Computed values

SrMnF6 (space group R-3m) was studied in GGA-PBEsol, where its largest spin moment on one atom equals 2.478 μB.
Within r²SCAN, a W-on-Pt substitution (W_{Pt}) in A15 PtNb3 (sublattice concentration 1/8) is found to have a substitution energy of 1.1 eV.
B2CS(110) surface (space group I-42d, No. 122) (thickness t = 7.3 Å) was studied in HSEsol, where its ionization potential equals 5.5 eV.
Within r²SCAN, Sr substituting for Ca in Ca2PdAl3 (space group P63/mmc) (1 in 12) is found to have a lattice constant a of 5.616 Å, a lattice constant c of 8.915 Å, a mean distance from the doped site to its 16 nearest neighbours of 3.331 Å and a change in volume per atom of 0.966 %.